| crystal | symmetry | case | method | remark | result |
|---|---|---|---|---|---|
| amorphous indium gallium zinc oxide with an atomic ratio of In:Ga:Zn = 3:2:1 | - | metal with the most spin at an O vacancy holding one H (charge 0; with one electron trapped on metals) | HSE06 on r2SCAN geometries | not checked against measurements; a learned potential made the glass; this method's Ga and In couplings were 30 to 70% too small in two measured radicals; the isotropic part lacks core polarization; such forms are almost never the stable ones; most sites may ionize in a larger cell; some sites have a separate and much higher structure than the next lower charge's | ¹¹⁵In isotropic hyperfine interaction, mean over 8 In sites 3213 MHz; isotropic ¹¹⁵In HFCC (minimum over 8 sites with In as that atom) 1673 MHz; maximum isotropic ¹¹⁵In hyperfine coupling constant among 8 sites where that atom is In 5352 MHz; 1σ dispersion of A_iso(¹¹⁵In) among 8 sites where that is In 1344 MHz |
| Ni3Si | Pm-3m, no. 221 | V_Ni–Cl complex, 4 Ni and 4 Si around the Cl atom, energy to form the vacancy counted, Cl2 gas as the Cl source, removed Ni placed in a pure Ni reservoir | r2SCAN meta-GGA | not checked against measurements | solution energy without ZPE correction 4.00 eV; ZPE-corrected solution energy 4.04 eV |
| Co | Fm-3m, no. 225 | [011]-oriented step edge on the (100) face, no reconstruction, monolayer-high, from the (7 -1 1) vicinal surface with 8.6 Å wide terraces | r2SCAN+rVV10 on rescaled PBEsol geometries | this method missed its lab check | step formation energy E_step per unit cell along the step 360 meV; ledge energy per unit length 145.3 meV/Å |
| ordered Ga0.25Al0.75P | P-43m, no. 215 | Ge_P defect, atomically ordered alloy | HSE06 hybrid DFT | not checked against measurements | zero-phonon transition energy for electron capture by the q = 0 defect 1.58 eV; lattice reorganization energy λ (e⁻ capture, initial q = 0) 0.35 eV; mean phonon energy of the q → q − 1 electron-capture transition with q = 0 40 meV; lower bound on the electron–phonon coupling strength (Huang–Rhys S) for electron capture at defect charge 0 8.9; classical ΔEb for nonradiative electron capture at charge 0 1.06 eV; PL peak position for radiative electron capture by the 0 charge state 1.22 eV |
| aqueous oxidation of the Si-Si bond of SiH-Si under the dimer of a nine-atom cage cut from Si(100) and capped with H (a cluster model of silicon) by peracetic acid | - | extra explicit H2O: 3, etchant: 1 mol/L, reaction type: multistep oxidation | PBE0-D3(BJ)/SMD//B3LYP-D4 | this method missed its lab check | G(reactant complex) − G(separated reactants) at 25 °C 19.8 kJ/mol; intermediate Gibbs free energy w.r.t. reactants at infinite separation (unbroken bond, 25 °C) 79.2 kJ/mol; relative free energy ΔG of transition state 2 (Si–O formation with rupture of Si–Si and O–O) at 25 °C with the separated reactants taken as zero 95.4 kJ/mol; ΔG of the product complex vs. separated reactants (25 °C) -431.9 kJ/mol |
| perovskite BaTiO3 with 1 La for Ba and 1 N for O in 8 formula units | - | lowest arrangement found, stress-free, space group Cm, pseudocubic axes a ≤ b ≤ c, single domain at 0 K and fixed strain | DFT-LDA | the same calculation in r2SCAN+rVV10 missed its lab check; the cell is polar, so this may be a frozen ferroelectric's response | mean zero-frequency dielectric permittivity ε(0) 136; static dielectric constant ε0 in the a direction 161; b-axis static dielectric constant 161; zero-frequency relative permittivity for E ∥ c 85.5 |
| beta-Ga2O3 | C2/m, no. 12 | Na_Ga defect, Ga site type: 6 × O at mean 2.00 Å, spin polarization 1 μB at q = +1 and 0 μB at q = 0 | HSE06 hybrid DFT | such values missed their lab check | E_rel (q = +1, from the q = 0 geometry) 1.00 eV; Huang–Rhys factor in charge state +1, starting from the geometry of charge state 0 27; effective phonon energy ħΩ in charge state +1, along the +1/0 configuration coordinate 30 meV; E_rel (q = 0, from the q = +1 geometry) 1.33 eV; Huang–Rhys factor in charge state 0, starting from the geometry of charge state +1 33; effective phonon energy ħΩ in charge state 0, along the +1/0 configuration coordinate 35 meV |
| clean (110) facet of GaAs | - | etch step (*As)2(*AsCl)GaCl → the surface without it + GaCl(g) (GaCl leaving; once the site has reacted with 1 Cl2), 1.35 nm² surface cell | r2SCAN+rVV10 | a structure isn't fully relaxed; it's only for a move to another site; the saddle may be that of another motion; charges from the smooth valence density | Bader effective charge of the reacting Ga atom at the reaction's saddle point 0.76 e |
| RuTi | Pm-3m, no. 221 | Nb_Ru defect | r2SCAN meta-GGA | not checked against measurements | solution energy of Nb relative to bulk Nb and bulk Ru 1.94 eV |
| bare Si(100), with buckled dimers (p(2×2)) | - | one impact of a neutral 50 eV Ne atom, incident along the normal, aimed at a point 0.1 Å from the highest Si atom, on a line that passes 0.10 Å from Si at the top and 1.82 Å from Si 1.4 Å below the top, slab at 0 K | r2SCAN meta-GGA | not checked against measurements; the pseudopotentials make the closest collision's repulsion too low; the slab is thin for this impact; not converged with the k-mesh; one trajectory, not a mean | E(relaxed slab) + E(departed species at rest) − E(initial slab) − E(free projectile) 9.60 eV |
| CH2CH(ads) → CH2C(ads) + H(ads) on HfN(100) with mixed Hf/N termination | - | - | optB88-vdW//rev-vdW-DF2 | the same calculation in rev-vdW-DF2 missed its lab check | reaction barrier measured from the adsorbed reactant 1.30 eV |
| α-cristobalite SiO2(101) with 4.9 single silanols per nm² | - | band of the antisymmetric N-C stretch of CH3 bonded to N (mixed with the rock of CH3 bonded to N; 2 modes per cell) at the reacting site after the step O-SiMe3* + Sn(NMe2)4 → O-Sn(NMe2)3* + SiMe3(NMe2) (earlier: SiMe3(NMe2) binds at O-H and loses NMe2 as HNMe2), 1.6 nm² cell | DFT (PBEsol) | not checked against measurements; the product may have lower forms | IR intensity per cell from the dynamic dipole normal to the surface 73 km/mol |
| wurtzite AlN | - | Re_Al defect, M_tot = 1 μ_B at q = +3, M_tot = 2 μ_B at q = +2 | r2SCAN meta-GGA | such energies were too low in their lab check | vertical optical emission energy, conduction band to defect, charge +3 before capture 4.05 eV; vertical photoionization energy for hole emission from charge state +3 0.85 eV |
| substitutional Mn on the Si sublattice at the Σ5 (210)/[001] STGB in fluorite NiSi2 | - | solute swapped for a Si atom 1.3 Å from the plane of the boundary, one per 1.30 nm² of boundary area | r2SCAN meta-GGA | not checked against measurements | E_seg relative to a substitutional site in bulk NiSi2 (negative if bound) 0.13 eV |
| cubic BN | - | H_N defect, relaxed off-site H, interstitial–vacancy-like configuration, defect charge -2 | HSE06 (partly with r2SCAN force constants) + T-matrix | not checked against measurements; the defect's scattering is probably a little low; a charged defect's resonance can depend on the cell's size; from a small supercell, whose images affect the defect strongly | frequency of the lowest phonon-scattering resonance, sharp or broad, determined from scattering phase shifts 13 THz |
| elementary step *MoH2 → *MoH + *H on tetragonal-phase MoSi2(110) with mixed Mo/Si termination | - | - | harmonic transition-state theory on optB88-vdW//rev-vdW-DF2 | the same calculation in rev-vdW-DF2 missed its lab check on barriers | log10 kf(200 °C) in s⁻¹ 3.6; log10 kf(300 °C) in s⁻¹ 5.3; log10 kf(400 °C) in s⁻¹ 6.5; log10 of the reverse rate constant in s⁻¹ at 300 °C, per site at unit coverages 11.3 |